DFT results

triclinic Ag2Mo2O7 / r²SCAN / elastic modulus c24: -6.7 GPa / elastic modulus c25: -1.8 GPa / elastic modulus c26: -6.2 GPa / elastic modulus c34: -7.2 GPa / elastic modulus c35: -6.8 GPa / elastic modulus c36: -10.1 GPa